| crystal | case | method | remark | result |
|---|---|---|---|---|
| cobalt interstitial in amorphous Zn$_{2}$SiO$_{4}$ | charge state q = +2, arithmetic mean over cells | r²SCAN | a learned potential made the glass | Bader charge of Co (at the start of migration) 1.38 e; net spin moment (at the start of migration) 3 μB; distance from Co to its nearest atom (at the start of migration) 1.97 Å; strain energy of the glass (at the start of migration) 3.17 eV |
| cobalt interstitial in amorphous MgSiO$_{3}$ | q = -1, average of the lowest-energy sites of the cells | r²SCAN | a learned potential made the glass | Bader charge of Co 0.33 e; net spin moment 2 μB |